Simulation summary

BaScInSi2 (space group Cmmm, orthorhombic), biaxially strained by -2.4% in the (001) plane by DFT-PBE => volume 24.8 Å³/atom
GaAlN2 (space group P-6m2, hexagonal) by MACE-MPA-0 (machine-learned potential) => volume 10.7 Å³/atom